DFT results

| Crystal | System | Theory | Remark | Defect formation energy at the boundary minus that of the same defect in bulk TiSi2 [eV] |
|---|---|---|---|---|
| diffusion of the pair of substitutional B and a vacancy on Si sites along the (011) twin boundary in C54 TiSi2 | axis convention a < b < c (shortest to longest) | PBEsol | not checked against measurements | -0.57 |